First-principles data

TMA on the clean Cu(111) surface, adsorbed without dissociation, 1.14/nm² / r2SCAN+rVV10 / minimum Al-Cu distance between adsorbate Al and surface Cu 2.52 Å / minimum C-Cu distance between adsorbate C and surface Cu 2.18 Å / largest Δd(Al-C) on adsorption 0.171 Å / largest Δd(C-H) on adsorption 0.016 Å